According to GGA-PBEsol, a neutral Ge-site vacancy (site 3 of 3) in ordered Ge$_{0.375}$Si$_{0.625}$ (Cm) (germanium-rich, 32 atoms/cell) (remark: doubtful: it includes the strain energy of another functional's geometry) has an E$_f$ of 3.61 eV.
According to GGA-PBE, a neutral Sn antisite on the Ge site (site 6 of 6) in ordered Sn$_{0.1}$Ge$_{0.6}$Si$_{0.3}$ (R3m) (30 atoms per supercell, pure elements as reference) (remark: doubtful: it relaxed to a cell whose proportions differ from the given one's by over 8%) has an E$_f$ of 0.25 eV.
At the GGA-PBE level, a neutral Ti-on-Mo antisite (site 1 of 2) in TiNb2Mo2N5 (P3m1) (40-atom cell, from the pure elements) shows an E$_f$ of -3.41 eV.
At the PET-OMat-S (machine-learned potential) level, a neutral S antisite on the Se site (site 7 of 7) in MoW$_3$SSe$_7$ (P3m1) (36 atoms per supercell, pure elements as reference) (remark: doubtful: it includes the strain energy of another functional's geometry) shows an E$_f$ of -0.47 eV.
At the r²SCAN level, a neutral Cs-site vacancy in PdCs$_2$I$_6$ (Fm$\bar{3}$m) (36 atoms per supercell, pure elements as reference) (remark: doubtful: it includes the strain energy of another functional's geometry) shows an E$_f$ of 4.45 eV.
According to GGA-PBE, a neutral P antisite on the I site in CdMgPI (P3m1) (-1% biaxial epitaxial strain on (0001) (ordered-phase indexing), 36-atom simulation cell, elemental phases as reference) has an E$_f$ of 1.30 eV.
At the GGA-PBEsol level, a neutral N-site vacancy (site 4 of 4) in Sn$_3$N$_4$ (tin nitride) (P31c) (tin-rich, 28 atoms/cell) shows an E$_f$ of 1.51 eV.
According to MACE-MPA-0 (machine-learned potential), a neutral Ge antisite on the C site (site 2 of 2) in ordered Ge$_{0.5}$Si$_{4.5}$C (Pm) (24 atoms per supercell, pure elements as reference) has an E$_f$ of 0.62 eV.
According to SevenNet-l3i5 (machine-learned potential), a neutral Ni-on-Co antisite in TiCoNiSi6 (P3m1) (36-atom cell, from the pure elements) has an E$_f$ of 0.32 eV.
At the LDA level, a neutral Ge-site vacancy (site 1 of 4) in Sn$_3$Si$_4$Ge$_7$ (I$\bar{4}$m2) (28 atoms per supercell, pure elements as reference) (remark: doubtful: it includes the strain energy of another functional's geometry) shows an E$_f$ of 3.27 eV.
According to GGA-PBEsol, a neutral Se-site vacancy in Na$_2$SeO$_4$ (sodium selenate) (Fddd) (28 atoms per supercell, pure elements as reference) (remark: doubtful: it includes the strain energy of another functional's geometry) has an E$_f$ of 10.93 eV.
According to r²SCAN, a neutral Ag-site vacancy in α-CuAgPO$_4$ (28 atoms per supercell, pure elements as reference) has an E$_f$ of 1.03 eV.
According to GGA-PBEsol, a neutral Ni-site vacancy (site 1 of 2) in Ni$_2$Si (dinickel silicide) (Pnma) (silicon-rich, 24 atoms/cell) has an E$_f$ of 0.44 eV.
At the MACE-MPA-0+D3(BJ) (machine-learned potential) level, a neutral O-site vacancy (site 3 of 4) in monoclinic lanthanum tantalate (24 atoms per supercell, pure elements as reference) shows an E$_f$ of 6.82 eV.
According to GGA-PBEsol, a neutral Sb-site vacancy (next to 8 Ni and 4 Pt) in Ni$_3$Pt$_3$Sb$_2$ (P$\bar{4}$m2) (32 atoms per supercell, pure elements as reference) has an E$_f$ of 1.38 eV.
According to SevenNet-l3i5 (machine-learned potential), a neutral O-site vacancy (4-fold site) in polar orthorhombic zirconium dioxide (oxygen-rich, 24 atoms/cell) has an E$_f$ of 6.14 eV.